Computed values

We ran DFT (PBEsol) on a sulfur-for-oxygen substitution (S_O) in Mn1 O6 Sr2 Zr1 (Fm3̄m) (1 in every 24 substituted) (remark: not the ground state) and found that its net spin magnetic moment per cell is 12 μ_B and its maximum spin magnetic moment on a single atom is 2.459 μ_B.

We ran r2SCAN+D3(BJ)-ATM on the neutral indium self-interstitial (Inᵢ) in As5 B1 Ga2 In2 (Cm) (supercell of 50 atoms) (remark: doubtful: the moment doesn't fit the electron count, so bands are partly filled on this k-mesh) and found that its net spin magnetic moment per cell is 0.834 μ_B and its maximum spin magnetic moment on a single atom is 0.054 μ_B.

When an iodine-for-tellurium substitution (I_Te) (site 5 of 5) in Be3 Se1 Te5 Zn3 (P3m1) (1 in every 15 substituted) is calculated with DFT (PBEsol) (remark: doubtful), the net spin magnetic moment per cell is 0.456 μ_B and the maximum spin magnetic moment on a single atom is 0.032 μ_B.

When the neutral silicon vacancy (V_Si) in Cr2 O7 Si2 (C2/m) (supercell of 33 atoms) is calculated with BEEF-vdW (remark: not the ground state), the net spin magnetic moment per cell is 14 μ_B and the maximum spin magnetic moment on a single atom is 2.691 μ_B.

When a silicon-for-nitrogen substitution (Si_N) (site 2 of 4) in ordered Y₃Sc₀.₅Ga₀.₅N₄ (R3̄m) (1 in every 24 substituted) is calculated with r2SCAN+rVV10, the net spin magnetic moment per cell is 1 μ_B and the maximum spin magnetic moment on a single atom is 0.364 μ_B.

When the neutral rubidium vacancy (V_Rb) in ordered RbMg₀.₅Cd₀.₅F₃ (P4/mmm) (supercell of 40 atoms) is calculated with B3LYP (remark: doubtful), the net spin magnetic moment per cell is 1 μ_B.

We ran rVV10 on Se substituting for Cl (1-fold site) in PtTeCl2 (P21/m) (1 in 16) (remark: doubtful: the moment doesn't fit the electron count, so bands are partly filled on this k-mesh) and found that its net spin magnetic moment per cell is 0.833 μ_B and its maximum spin magnetic moment on a single atom is 0.305 μ_B.

We ran TM on a selenium-for-chlorine substitution (Se_Cl) (site 4 of 4) in Cl7 K1 Mo2 O2 (C2/c) (1 in every 14 substituted) and found that its net spin magnetic moment per cell is 2.998 μ_B and its maximum spin magnetic moment on a single atom is 0.808 μ_B.

We ran MS0 on a potassium-for-lithium substitution (K_Li) (site 1 of 2) in Ir1 Li3 O4 (P1̄) (1 in every 18 substituted) and found that its net spin magnetic moment per cell is 0.000 μ_B and its maximum spin magnetic moment on a single atom is 1.135 μ_B.

We ran r2SCAN meta-GGA on the neutral sodium vacancy (V_Na) (next to 2 Cl and 4 H) in Cl4 H1 Na5 (I4/mmm) (supercell of 30 atoms) and found that its net spin magnetic moment per cell is 1 μ_B.

When a gold-for-scandium substitution (Au_Sc) in wolframite-type scandium niobate (1 in every 4 substituted) is calculated with r2SCAN+D3(BJ), the net spin magnetic moment per cell is 2 μ_B and the maximum spin magnetic moment on a single atom is 0.917 μ_B.

When In substituting for Si (site 3 of 4) in 8H-SiC (P63mc) (12.5% In) is calculated with vdW-DF-cx (remark: doubtful), the net spin magnetic moment per cell is 0.210 μ_B and the maximum spin magnetic moment on a single atom is 0.145 μ_B.

When a neutral In vacancy in InGa3N4 (P-4m2) (32-atom cell) is calculated with DFT (PBEsol) (remark: doubtful: the moment doesn't fit the electron count, so bands are partly filled on this k-mesh), the net spin magnetic moment per cell is 2.896 μ_B and the maximum spin magnetic moment on a single atom is 0.509 μ_B.

We ran DFT (PBEsol) on a titanium-for-aluminum substitution (Ti_Al) (site 1 of 5) in ordered Ga₀.₃₇₅Al₀.₆₂₅As₀.₅Sb₀.₅ (P1) (1 in every 10 substituted) (remark: doubtful: the moment doesn't fit the electron count, so bands are partly filled on this k-mesh) and found that its net spin magnetic moment per cell is 0.832 μ_B and its maximum spin magnetic moment on a single atom is 0.594 μ_B.

When Ru substituting for Si in ZrSiO4 (I41/amd) (1 in 8) is calculated with TM, the net spin magnetic moment per cell is 0.000 μ_B and the maximum spin magnetic moment on a single atom is 0.000 μ_B.

When the neutral manganese self-interstitial (Mnᵢ) in Hg1 Mn1 O3 (R3̄) (supercell of 30 atoms) is calculated with r2SCAN+rVV10 (remark: doubtful: the moment doesn't fit the electron count, so bands are partly filled on this k-mesh), the net spin magnetic moment per cell is 3.252 μ_B and the maximum spin magnetic moment on a single atom is 4.165 μ_B.

When a lithium-for-magnesium substitution (Li_Mg) in Mg1 O6 Pd3 (Cmmm) (1 in every 4 substituted) is calculated with optB86b-vdW (remark: doubtful), the net spin magnetic moment per cell is 0.013 μ_B and the maximum spin magnetic moment on a single atom is 0.001 μ_B.

When neutral Mn on the Y site in MnCrY₂O₆ (P2₁/c, no. 14) (supercell of 40 atoms) is calculated with r2SCAN+rVV10 (remark: not the ground state), the net spin magnetic moment per cell is 32 μ_B and the maximum spin magnetic moment on a single atom is 4.303 μ_B.

We ran DFT (PBEsol) on Sb substituting for S in K2WO3S (P-1) (1 in 4) and found that its net spin magnetic moment per cell is 1 μ_B and its maximum spin magnetic moment on a single atom is 0.298 μ_B.

We ran r2SCAN meta-GGA on a neutral Br vacancy in YInSnBr6 (P312) (27-atom cell) and found that its net spin magnetic moment per cell is 1 μ_B and its maximum spin magnetic moment on a single atom is 0.309 μ_B.

When a neutral chromium-on-cobalt antisite (Cr_Co) in Co1 Cr1 Mg1 S4 (Imma) (supercell of 28 atoms) is calculated with MVS, the net spin magnetic moment per cell is 14.98 μ_B and the maximum spin magnetic moment on a single atom is 3.076 μ_B.

When the neutral chromium vacancy (V_Cr) in Ca2 Cr1 Nb1 O6 (P2₁/c) (supercell of 40 atoms) is calculated with SOGGA (remark: not the ground state), the net spin magnetic moment per cell is 6.001 μ_B and the maximum spin magnetic moment on a single atom is 1.931 μ_B.

We ran DFT (PBEsol) on an erbium-for-lanthanum substitution (Er_La) in hexagonal lanthana (P3̄m1) (1 in every 18 substituted) and found that its net spin magnetic moment per cell is 3 μ_B and its maximum spin magnetic moment on a single atom is 2.865 μ_B.

We ran rev-vdW-DF2+SOC on a neutral In vacancy (site 1 of 2) in MgIn2HfO6 (R3) (40-atom cell) and found that its net spin magnetic moment per cell is 2.998 μ_B, its maximum spin magnetic moment on a single atom is 0.497 μ_B and its largest orbital moment magnitude on any atom is 0.006 μ_B.